Calculated properties

| compound | space group | system | theory | remark | result |
|---|---|---|---|---|---|
| GaIrFe₂ | F-43m, #216 | (110) surface | r2SCAN | - | work function 4.80 eV |
| Mn3PtO8 | R-3m | - | r2SCAN+U+rVV10 | the magnetic order is undecided | maximum local magnetic moment 2.75 μB; magnetization 0.81 T; ferromagnetic stabilization energy relative to the lowest competing magnetic order 0.0 meV per magnetic atom |